CaGeF6 (R-3) by DFT (r2SCAN) => first-neighbor distance r(Ge–F) 1.80 Å, first-neighbor distance r(Ca–F) 2.26 Å
monoclinic RbAgCoBr<sub>5</sub> (C2/c, No. 15) by r2SCAN+U+rVV10 => first-neighbor distance r(Co–Br) 2.40 Å, first-neighbor distance r(Ag–Br) 2.53 Å, first-neighbor distance r(Rb–Br) 3.40 Å
NaFeV2O7 (C2) by r2SCAN+U => first-neighbor distance r(V–O) 1.69 Å, first-neighbor distance r(Fe–O) 2.00 Å, first-neighbor distance r(Na–O) 2.27 Å
cubic BaAuSi (P2<sub>1</sub>3, No. 198) by DFT (r2SCAN) => first-neighbor distance r(Au–Si) 2.47 Å, first-neighbor distance r(Ba–Si) 3.33 Å
monoclinic Y<sub>4</sub>BiAsTe<sub>2</sub> (P2/m, No. 10) by r2SCAN+rVV10 => first-neighbor distance r(Y–As) 2.89 Å, first-neighbor distance r(Y–Bi) 3.05 Å, first-neighbor distance r(Y–Te) 3.06 Å
GdCrS3 (Pnma) by DFT (r2SCAN) => first-neighbor distance r(Cr–S) 2.36 Å, first-neighbor distance r(Gd–S) 2.88 Å
Li3Sc3USe8 (R-3m, No. 166) by DFT (r2SCAN) => first-neighbor distance r(Sc–Se) 2.72 Å, first-neighbor distance r(Li–Se) 2.81 Å, first-neighbor distance r(U–Se) 2.82 Å
K2HgNpS4 (P2/m) by r2SCAN+rVV10 => first-neighbor distance r(Hg–S) 2.71 Å, first-neighbor distance r(Np–S) 2.71 Å, first-neighbor distance r(K–S) 3.05 Å
Rb7Cu3O8 (P1) by DFT (r2SCAN) => first-neighbor distance r(Cu–O) 1.81 Å, first-neighbor distance r(Rb–O) 2.67 Å
monoclinic C<sub>7</sub>H<sub>6</sub>N<sub>2</sub>O<sub>3</sub>S<sub>2</sub> (C2/c, No. 15) by r2SCAN+rVV10 => first-neighbor distance r(H–N) 1.02 Å, first-neighbor distance r(C–H) 1.08 Å, first-neighbor distance r(C–N) 1.31 Å, closest C–C contact distance 1.38 Å, first-neighbor distance r(O–S) 1.46 Å, first-neighbor distance r(C–S) 1.74 Å
monoclinic Rb<sub>3</sub>Fe<sub>2</sub>Cl<sub>8</sub> (C2/m, No. 12) by r2SCAN+U+rVV10 => first-neighbor distance r(Fe–Cl) 2.25 Å, first-neighbor distance r(Rb–Cl) 3.16 Å
orthorhombic FeHf<sub>2</sub>F<sub>11</sub> (Ibam, No. 72) by r2SCAN+U => first-neighbor distance r(Fe–F) 1.90 Å, first-neighbor distance r(Hf–F) 1.96 Å